Computed values

- Co2IrCu2Al3 (space group Pmm2, No. 25): PBEsol electronic DOS in a window of about ±0.4 eV centered on the Fermi energy 0.547 states/eV per atom, spin polarization ratio near the Fermi energy -0.14 %, highest spin magnetic moment among all atomic sites 0.738 μ_B
- W5MoIr5Cu (space group Pm, No. 6), tantalum dopant on a tungsten site (site 5 of 5), 1 out of 10: r²SCAN electronic DOS in a window of about ±0.4 eV centered on the Fermi energy 0.579 states/eV per atom